Simulation summary

Crystal  Space group  Method  d$_{min}$(Zn–first shell) [angstrom]  Longest Zn–X distance (X = first-shell neighbor) [angstrom]
wolframite-type ZnWO$_4$  -  PBEsol  2.036  2.190
NiZnGa$_4$  C2/m  PBEsol  2.554  2.667
ordered Mg$_{0.5}$Zn$_{0.5}$O  Cm  PBE  1.998  2.026
ZnV$_2$O$_6$  C2  PBEsol  1.909  1.962